Simulation summary

formula; space group; theory; calculated band-gap energy [eV]
HMnOI; Pmc21; HSE06; 2.3